## Rb2TcF7 [Pmmn]
HSE results
calculated band gap: 3.9 eV

## BaPtZn3 [Imma]
r²SCAN results
calculated band gap: 0.0 eV